Calculated properties

- cubic BaO(100)/cubic BaF₂(111): r2SCAN+rVV10 work of separation (WoS) 0.481 J m⁻², shortest film–substrate distance 2.69 Å, interfacial dipole shift -0.472 eV
- cubic VN(100)/cubic InP(110), fit 2: r2SCAN+rVV10 (remark: this method failed a lab check: work of separation) work of separation (WoS) 0.854 J m⁻²
- Cu(001)/YF₃(111) stack: r2SCAN+rVV10 (remark: this method failed a lab check: a work of adhesion's change between two substrates) interfacial cleavage energy 0.590 J m⁻², work of adhesion (capped at twice the metal surface energy) 0.590 J m⁻², Young contact angle θ_Y 135 °
- cubic ZrB₁₂(100)/hexagonal Ru(10-11), fit 3: r2SCAN+rVV10 work of separation (WoS) 4.76 J m⁻², shortest film–substrate distance 1.96 Å, contact potential difference Φ(ZrB₁₂) − Φ(Ru) -0.319 eV
- cubic CdSe(110)/rhombohedral GeTe(11-20), fit 2: r2SCAN+rVV10 work of separation (WoS) 0.351 J m⁻², shortest film–substrate distance 2.57 Å, interfacial dipole shift 0.384 eV
- orthorhombic AlInN₂(100) [wurtzite (11-20)]/cubic BaO(100): r2SCAN+rVV10 work of separation (WoS) 2.04 J m⁻², shortest film–substrate distance 1.88 Å, interfacial dipole shift 4.26 eV
- cubic Pd(110)/orthorhombic LaRh(010): r2SCAN+rVV10 work of separation (WoS) 3.66 J m⁻², shortest film–substrate distance 2.71 Å, contact potential difference Φ(Pd) − Φ(LaRh) 1.98 eV
- tetragonal AlInAs₂(001) [zincblende (100)]/cubic GeTe(100): r2SCAN+rVV10 work of separation (WoS) 0.778 J m⁻², shortest film–substrate distance 2.77 Å, interfacial dipole shift -0.330 eV